Computed values

According to DFT-HSE06, the Sn-Se pair (SnSi–SeSi) in diamond cubic Si (total magnetic moment 0 μB for q = +2 and 1 μB for q = +1) (remark: such values missed their lab check) has a ΔE_rel at q = +2, initial geometry q = +1 of 0.04 eV, a Huang–Rhys factor S for relaxation in charge state +2 from the geometry of charge state +1 of 1.5, an energy of the effective phonon mode at charge +2, 1D configuration coordinate for the +2/+1 transition of 24 meV, a ΔE_rel at q = +1, initial geometry q = +2 of 0.03 eV, a Huang–Rhys factor S for relaxation in charge state +1 from the geometry of charge state +2 of 1.4 and an energy of the effective phonon mode at charge +1, 1D configuration coordinate for the +2/+1 transition of 22 meV.

According to DFT-HSE06, interstitial H near the interface of SiO2 on relaxed Si0.25Ge0.75(001) (1.8 Å into Si0.25Ge0.75 from interface 2, bonded to 1 Ge + 1 Si at charge +1 and to 1 Si at charge -1) (remark: one site in one model; shallow levels aren't counted) has an equilibrium trap charge state with the Fermi level at Ev of Si0.25Ge0.75 of 1 e and a stable defect charge state at EF = EC of Si0.25Ge0.75 of -1 e.

At the DFT-r2SCAN level, a Ga atom (bonded to 4 O; 3.81 Å from the defect) at an O vacancy (charge 0; the missing O was bonded to 2 In, 1 Ga and 1 Zn; nearest metals Zn at 1.5 Å, Ga at 1.7 Å, In at 2.2 Å, In at 2.7 Å and In at 3.2 Å) in amorphous 3:2:1 indium-gallium-zinc oxide (remark: not checked against measurements; a learned potential made the glass; with the core hole its sign may differ) shows an initial-state gallium 1s core-electron binding energy minus its mean value in the film without defects of -0.13 eV and an initial-state Ga 1s core-level binding energy shift relative to the same atom in the defect-free structure of -0.03 eV.

According to HISS + one-dimensional multiphonon theory with HSE06 coupling, the H-Ta pair (H_i–Ta_Hf) in ordered Hf0.5Zr0.5O2 [Pc] (total magnetic moment 0 μB for q = -2 and 1 μB for q = -3) (remark: such values missed their lab check badly, and real capture can be far faster) has an electron capture cross-section σn at 300 K via direct multiphonon emission, defect charge q = -2 before capture of 1.6e-18 cm².

At the r2SCAN+rVV10 level, a surface Ta atom (bonded to 5 N, and to Cl of the adsorbate; 0.6 Å below the adsorbate-free surface's top heavy atom; one of 3 alike) beside reacted InCl3 (split into Cl2In (on Ta) and Cl (on Ta)) on distorted cubic TaN(100) without adsorbates (θ = 0.65 nm⁻²) (remark: the thin slab distorts; the surface is metastable, as it has a lower form; other products may be lower) shows a d_min(Ta–N) of 2.17 Å, a maximum Ta–N bond length of 2.30 Å and a surface–adsorbate Ta–Cl bond length of 2.46 Å.

At the PW6B95-D3(BJ)//ωB97X-D3(BJ) level, the reactant complex of the gas-phase ligand exchange Ru(MeCp)2 + Al(CH3)3 → Ru(MeCp)(CH3) + Al(MeCp)(CH3)2 (spin singlet) (remark: not checked against measurements) shows a H − H(separated reactants) at 298 K of -33.4 kJ/mol.

According to rev-vdW-DF2, an ordered monolayer of the phosphonic acid C11H25O4P (R-PO(OH)2 → RPO3H* + ½ H2, R = 11-hydroxyundecyl) on bare Ni(111) (3.85 molecules per nm², 1 per cell) has a number of gauche dihedrals in the tail chains of 0 per cell, an average number of molecule–surface bonds of 3 per molecule and an average length of the bonds between the molecule's oxygen and surface nickel of 2.10 Å.

According to rev-vdW-DF2, gaseous Mo(iPr-guan)(NtBu)2Cl (from the crystal with space group C2/c, 4 formula units per primitive cell, hypothetical packing copied from the W analogue) has a magnitude of the molecular dipole of 5.35 D, an average Mo–Cl bond length of 2.384 Å and an average Mo–N bond length of 1.965 Å.

According to DD-PBE0 on HSE06 geometries, Mn on Al's site in wurtzite AlN [P63mc] (charge 0, spin 2, about C3v symmetry, nucleus: Al with 4 N at 1.89 to 1.90 Å, 4.35 Å from the atom with the most spin, mean of 3 alike) has a quadrupole coupling constant CQ(²⁷Al) of 1.60 MHz and an integrated spin magnetization in the atom's Voronoi volume of 0.000 electrons.

According to DFT-r2SCAN, In_Ta in a-Ir45Ta55 (avg. over sites) (remark: a learned potential made the glass) has a net atomic charge of In from Bader analysis of 0.08 e, a Bader region volume of the In atom of 15.9 Å³, a m_In of 0 Bohr magnetons and a distance from In to its nearest neighbor of 2.67 Å.

According to optB86b-vdW on r2SCAN geometries, Cd on Hf's site in HfN [Fm-3m] (rich limits set by the pure elements or spontaneous vacancies, ignoring other compounds) (remark: not checked against measurements) has a heat of solution of bulk cadmium at the Hf-rich limit of 4.28 eV and a heat of solution of bulk cadmium at the N-rich limit of 2.62 eV.

According to PBEsol ΔSCF on r2SCAN+rVV10 geometries, a surface Ru atom (bonded to 9 Ru, and to Ti of the adsorbate; level with the adsorbate-free surface's top heavy atom) beside intact adsorbed TiF4 on bare Ru(0001) surface (θ = 0.99 nm⁻²) (remark: its lab check passed, but had no case like this) has a binding energy of the Ru 3d5/2 photoemission line (zero at the Fermi level, calibrated using one measured line) of 279.53 eV and a ruthenium 3d5/2 core-electron binding energy shift (ΔCEBE) from the same level in the substrate of -0.47 eV.

According to transition-state theory on HSE06-D3(BJ)//r2SCAN+rVV10, the reaction Cr(CO)6 → Cr(CO)5* + CO (neutral ligand's displacement) on hydroxylated α-cristobalite SiO2(101) with 4.9 single silanols per nm² (1.63 nm² surface cell) (remark: not checked against measurements) has a base-10 logarithm of the rate constant (s⁻¹) at 300 °C, with the adsorbed state as the initial state of -0.3 and a base-10 logarithm of the rate constant (s⁻¹) at 400 °C, with the adsorbed state as the initial state of 1.8.

According to r2SCAN+rVV10 on r2SCAN geometries, the recoil ejection of MoF2 from the surface of clean Mo(110) + 4.8 F/nm² (kick along the outward normal to the group MoF2 as a whole with ligands that it shared with its neighbours, which has 10 Mo-Mo and 4 F-Mo bonds to the surface and whose Mo lies 1.37 Å below the highest atom, 0.84 nm² cell at 0 K) (remark: the same calculation in r2SCAN missed its lab check on differences between elements' cohesive energies) has a single-point removal energy of neutral MoF2 with no geometry optimization of 11.27 eV.

According to DFT-HSE06, a Si atom (bonded to 1 H at 1.59 Å and 3 Si at 2.33 to 2.34 Å; bonded to the added H; 8.4 Å into the Si from the other interface) at interstitial H (charge +1; 7.8 Å into the Si from the interface) in a stack of Si(001) with an overlayer of Al2O3 (remark: one small model of the interface) has a ground-state Si partial charge from intrinsic atomic orbitals of 0.23 e.

According to r2SCAN+rVV10//rev-vdW-DF2, the reaction Al(N(CH3)2)(C2H5)* → Al(N(CH3)2)* + C2H5* on Al-terminated D023-ZrAl3(110) (remark: this method puts whole depositions too far uphill) has a reaction energy with each species adsorbed separately of 0.65 eV.